First-principles data

La3NiAl5 (P31m), neutral Ni-on-Al antisite (9-fold site), 27-atom cell by DFT (r2SCAN) => average outward relaxation of the first-neighbor shell around the defect -0.085 Å, maximum host-atom displacement 0.173 Å
In2Al4N5As (P3m1, No. 156), neutral vacancy on the In sublattice (site 1 of 2), supercell size: 48 atoms by DFT (r2SCAN) => average outward relaxation of the first-neighbor shell around the defect 0.032 Å, maximum host-atom displacement 0.181 Å
Zn4STe3 (P1), neutral S vacancy, 32-atom cell by DFT (r2SCAN) => average outward relaxation of the first-neighbor shell around the defect 0.062 Å, maximum host-atom displacement 0.721 Å
Mg3Pb3S4Se2 (C2), neutral Mg vacancy (next to 2 S and 2 Se), 36-atom cell by DFT (r2SCAN) => average outward relaxation of the first-neighbor shell around the defect 0.190 Å, maximum host-atom displacement 0.436 Å
HfZrTi2N4 (R-3m, No. 166), neutral vacancy on the N sublattice (next to 3 Ti and 3 Zr), supercell size: 32 atoms by DFT (r2SCAN) => average outward relaxation of the first-neighbor shell around the defect 0.067 Å, maximum host-atom displacement 0.101 Å
Cd3Zn5Se8 (Pmm2), neutral Zn vacancy (site 5 of 5), 32-atom cell by DFT (r2SCAN) => average outward relaxation of the first-neighbor shell around the defect -0.051 Å, maximum host-atom displacement 0.126 Å
BaPtTe (P63/mmc), neutral Pt vacancy, 24-atom cell by DFT (r2SCAN) => average outward relaxation of the first-neighbor shell around the defect -0.019 Å, maximum host-atom displacement 0.045 Å
Hf2NbAl (P4/mmm, No. 123), neutral Nb on the Al site, supercell size: 32 atoms by DFT (r2SCAN) => average outward relaxation of the first-neighbor shell around the defect 0.031 Å, maximum host-atom displacement 0.048 Å
Ti4WC4N (R-3m), neutral N-on-C antisite (next to 3 Ti and 3 W), 40-atom cell by DFT (r2SCAN) => average outward relaxation of the first-neighbor shell around the defect 0.066 Å, maximum host-atom displacement 0.142 Å
Ga2Al3N5 (C2/m), neutral Al vacancy (site 2 of 2), 40-atom cell by DFT (r2SCAN) => average outward relaxation of the first-neighbor shell around the defect 0.142 Å, maximum host-atom displacement 0.168 Å
ZrAuCu4 (F-43m, No. 216), neutral vacancy on the Au sublattice, supercell size: 24 atoms by DFT (r2SCAN) => average outward relaxation of the first-neighbor shell around the defect -0.018 Å, maximum host-atom displacement 0.041 Å
CaYSe2F (P4/nmm), neutral F vacancy, 30-atom cell by DFT (r2SCAN) => average outward relaxation of the first-neighbor shell around the defect 0.255 Å, maximum host-atom displacement 0.259 Å